Computed values

At the HISS level, near-interfacial V_O defect with one N atom added, a-HfO<sub>2</sub> on a-InGa<sub>3</sub>Zn<sub>2</sub>O<sub>8</sub> (0.7 Å into the a-InGa<sub>3</sub>Zn<sub>2</sub>O<sub>8</sub> from interface 1) (remark: one site in one model; a metastable level in HSE06; the glass itself may hold the carrier; the same calculation in HSE06 missed its lab check) shows a defect level (0/-1) above E<sub>V</sub> of a-InGa<sub>3</sub>Zn<sub>2</sub>O<sub>8</sub> of 3.10 eV.
At the HISS level, substitutional W on an Ga site with added H near the amorphous Al<sub>2</sub>O<sub>3</sub>/amorphous InGa<sub>3</sub>Zn<sub>2</sub>O<sub>8</sub> interface (0.6 Å into the a-InGa<sub>3</sub>Zn<sub>2</sub>O<sub>8</sub> from interface 1) (remark: one site in one model; a metastable level in HSE06; the glass itself may hold the carrier; the passivant doesn't stay bonded at the defect; the same calculation in HSE06 missed its lab check) shows a defect level (+3/+2) above E<sub>V</sub> of a-InGa<sub>3</sub>Zn<sub>2</sub>O<sub>8</sub> of 3.47 eV.